methylated amorphous SiO2 (a model of SiOCH), with 2.8 Si-CH3 and 1.4 OH per nm², bis(acetylacetonato)dicarbonylruthenium adsorbed on a full inhibitor layer of (dimethylamino)trimethylsilane (bound by SiMe3(NMe2) + H* → SiC3H9* + C2H7N; 0.7 per nm²), 1.45 nm² cell by r2SCAN+rVV10 (remark: one patch of a glass that a learned potential made; the slab may have a lower form) → shortest oxygen–hydrogen distance, from the molecule to an inhibitor 2.53 Å, precursor Ru height relative to the top of the undisturbed layer (highest heavy atom) 0.9 Å, Bader charge of the adsorbate 0.01 e
Cu(111) (clean surface), tetrakis(tert-butoxo)hafnium adsorbed on a full inhibitor layer of 3-hexyne (bound by hexyne → C6H9* + ½ H2; 2.7 per nm²), simulation cell cross-section 1.48 nm² by r2SCAN+rVV10 (remark: the inhibitors move aside, over an unknown barrier) → shortest oxygen–hydrogen distance, from the molecule to an inhibitor 2.55 Å, precursor Hf height relative to the top of the undisturbed layer (highest heavy atom) 2.8 Å, Bader charge of the adsorbate 0.00 e